Q: What does r2SCAN meta-GGA give for nickel oxide (Ni₅O₈) (space group F4̄3m, No. 216) (remark: doubtful)?
A: The V/N is 9.8 Å³ per atom.

Q: What does DFT (PBEsol) give for Cr₂C (dichromium carbide) (space group Fddd, No. 70) ((001) in-plane biaxial strain of -4.5%)?
A: The V/N is 8.2 Å³ per atom.